First-principles data

Compound & Symmetry & System & Theory & Work function φ [eV] \\
\hline
CuMg$_{7}$O$_{8}$ & P4/mmm & (100) slab, outermost layer Mg$_{4}$O$_{4}$, subsurface CuMg$_{3}$O$_{4}$ & DFT-r2SCAN & 3.62 \\
Sc$_{2}$CuAu$_{3}$ & P4mm & (100) slab, outermost layer half a plane of ScAu$_{2}$, subsurface ScCuAu & DFT-r2SCAN & 3.71 \\
HoAl$_{3}$ & Pm$\bar{3}$m & (111) slab, outermost layer HoAl$_{3}$, subsurface HoAl$_{3}$ & DFT-r2SCAN & 4.17 \\
BaPd & Cmcm & (001) slab, outermost layer half a plane of BaPd, subsurface BaPd & DFT-r2SCAN & 2.63 \\
Y$_{2}$FeC$_{4}$ & Ibam & (010) slab, outermost layer Y, subsurface C & DFT-r2SCAN & 2.27 \\
NiAs-type IrSb & - & (10$\bar{1}$0) slab, outermost layer Sb, subsurface 2 Ir & DFT-r2SCAN & 4.82 \\
PbTaS$_{2}$ & P6$_{3}$/mmc & (10$\bar{1}$1) slab, outermost layer half a plane of S, subsurface Pb & DFT-r2SCAN & 4.78 \\
Cr$_{4}$Al$_{11}$ & P$\bar{1}$ & (10$\bar{1}$) slab, outermost layer Al, subsurface Al and CrAl$_{3}$ & DFT-r2SCAN & 4.28 \\